{"compound": "skutterudite CeRu4P12", "method": "rev-vdW-DF2", "magnetization M [μB/atom]": 0.00}
{"compound": "cubic Laves phase LaRu2", "method": "BEEF-vdW", "magnetization M [μB/atom]": 0.00}
{"compound": "CoPS3 (cobalt phosphorus trisulfide)", "space_group": "C2/m, #12", "method": "RPBE", "remark": "it relaxed far from the starting structure; in its own antiferromagnetic order", "magnetization M [μB/atom]": 0.00}
{"compound": "Th3P4-type La3Se4", "method": "LDA", "magnetization M [μB/atom]": 0.00}
{"compound": "Ni3TeO6", "space_group": "R3", "method": "rVV10", "magnetization M [μB/atom]": 0.20}
{"compound": "FeCr2O4 (iron(II) chromite)", "space_group": "Fd-3m, #227", "method": "vdW-DF2", "magnetization M [μB/atom]": 0.29, "observed": "saturation moment per atom 0.12 μB (spinel)"}
{"compound": "barium manganese phosphide (BaMn2P2)", "space_group": "I4/mmm, #139", "method": "LDA", "magnetization M [μB/atom]": 0.45}
{"compound": "CeN (cerium mononitride)", "space_group": "Fm-3m, #225", "method": "r2SCAN", "magnetization M [μB/atom]": 0.36}